Ba2O3Pd (Immm), biaxially strained by +1.5% in the (001) plane by LDA → DOS within ~0.2 eV of EF 0.166 states/eV per atom, strain energy Es 5.303 meV/atom, average of the two in-plane principal stresses (tension taken as positive) 3.250 GPa
CaF2-type cobalt disilicide, (001) biaxial strain, ε∥ = +2%, ε⊥ = 0 by LDA → lowest zone-center optical phonon frequency (negative if imaginary) 311.7 cm⁻¹
Ni3Ru3TiW (Pmm2) by PET-OMat-S (machine-learned potential) (remark: without LO-TO splitting) → highest phonon wavenumber at q = 0 (without LO–TO splitting) 246 cm⁻¹
4H-zinc sulfide, biaxially strained by +1% in the (0001) plane by LDA → out-of-plane strain normal to (0001) -0.646 %
WSeTe (Pm), +2% biaxial strain in the (001) plane by optB88-vdW → DOS within ~0.4 eV of EF 0.313 states/eV per atom, strain energy Es 11.08 meV/atom, average of the two in-plane principal stresses (tension taken as positive) 3.226 GPa
Co4Cu3Al7 (P3m1), +1.6% uniaxial strain along [11-20] by r²SCAN → magnetic moment per atom 0.31 μB per atom
Ag6MnO4 (P63mc) by GGA-PBE → near-EF spin polarization -1.73 %, max. atomic spin moment ms 1.589 μ_B
ordered Hg0.8Zn0.2Te (I-4m2) by PET-OMAD-S (machine-learned potential) (remark: without LO-TO splitting) → highest phonon wavenumber at q = 0 (without LO–TO splitting) 173 cm⁻¹
MgCdHg8Se10 (P3m1) by GGA-PBE (remark: doubtful: it includes the strain energy of another functional's geometry) → ΔEf -0.37 eV per atom
vanadium dioxide (P21/c) by GGA-PBEsol → DOS within ~0.4 eV of EF 0.420 states/eV per atom, near-EF spin polarization 94.67 %, max. atomic spin moment ms 1.048 μ_B
LuO7Si2Y (C2/m) by r²SCAN → lattice parameter a 10.47 Å, b-axis lattice constant 8.912 Å, c lattice constant 6.830 Å, crystallographic density Dx 5.088 g/cm³, avg. NN distance rNN 1.737 Å, β angle of the conventional unit cell 117.8 °
AgBrInP (I212121) by GGA-PBEsol → longest P bond length in the first coordination shell 2.470 Å